Ni₂Al₂Si (space group P-3m1)
functional: r²SCAN
wavelength (dip in reflectance): 740 nm
reflectance (dip in reflectance): 43 %

Mg₈RhSn₂ (space group Immm)
functional: r²SCAN
interband ε2 (0.5 eV): 46
interband ε2 (0.75 eV): 22
interband ε2 (1 eV): 20
interband ε2 (1.25 eV): 24
interband ε2 (1.5 eV): 33
interband ε2 (2 eV): 35

Cs₂SrCrI₆ (space group C2/m)
functional: r2SCAN+U+rVV10
magnetisation: 0.11 T

K₂Au₂USe₄ (space group C2/m)
functional: r2SCAN+rVV10
energy above hull: 47 meV/atom
cohesive energy: 3.97 eV/atom
density: 7.29 g/cm³